| crystal | space group | case | functional | remark | result |
|---|---|---|---|---|---|
| Pd₅AlTe | P4/mmm, tetragonal | - | DFT-r2SCAN | - | shear modulus 46 GPa; Young's modulus 123 GPa |
| Li2Ru4Ga2Al3 | I4/mmm | - | r2SCAN+rVV10 | - | volume 14 Å³ per atom |
| LiMg₇B₁₆ | P6/mmm, hexagonal | - | r2SCAN, Reuss's bound at 300 K | - | Reuss bulk modulus at 300 K by r2SCAN 135.3 GPa |
| LiCu₃Zr₂O₆ | C2/m, monoclinic | - | DD-RSH-CAM with spin-orbit coupling | - | calculated band gap 4.5 eV |
| InAl₃Sb₄ | Pmc2₁, orthorhombic | - | DFT-r2SCAN | - | magnetic moment 0.0 μB per atom |
| NbNiP | Pnma, orthorhombic | - | DFT-r2SCAN | - | density 7.86 g/cm³; energy above competing phases -28 meV/atom; cohesive energy 5.74 eV/atom; states at Fermi level 0.17 per eV per atom |
| Nb₂B | I4/mcm, tetragonal | - | DFT-r2SCAN | - | calculated band gap 0.0 eV |
| Mg₂Sc₇InTiTe₁₄Se₂ | R3m, rhombohedral | copper interstitial (Cuᵢ) | r2SCAN+rVV10 | in a cell of 27 atoms | binding energy of one added Cu atom 0.21 eV; volume that one added Cu atom takes up 5.1 Å³ |
| Co₈Ge₃As₅ | Pm, monoclinic | - | DFT-r2SCAN | - | volume 13 Å³ per atom |
| TlAl3V4O16 | R-3 | - | DFT-HSE06 | - | calculated least direct gap 3.71 eV; calculated band gap with spin-orbit coupling 3.69 eV |
| CsTaW8Se6S12 | P63/mmc | - | DFT-HSE06 | - | calculated least direct gap 2.11 eV |
| TlGaO₂(OH)₂ | Pnma, orthorhombic | (100) surface | r2SCAN+rVV10 | - | semilocal ionisation energy 7.50 eV; semilocal electron affinity 5.97 eV |
| Ni₃GaSn₂ | P6/mmm, hexagonal | hydrogen interstitial (Hᵢ) | DFT-r2SCAN | - | binding energy of one added H atom -0.29 eV; volume that one added H atom takes up 0.4 Å³; change of the cell's net moment with one H atom added 0.00 μB |
| MgSc₈In₂₂TcS₄₈ | R3, rhombohedral | - | DFT-HSE06 | - | calculated band gap 2.0 eV |
| Ta₄Mo₉Sb₂As₂ | C2/m, monoclinic | spin-restricted | DFT-r2SCAN | - | volume 18 Å³ per atom |
| Tl₂InTi₁₅O₁₂Te₆ | Amm2, orthorhombic | - | DFT-r2SCAN | - | volume 17 Å³ per atom |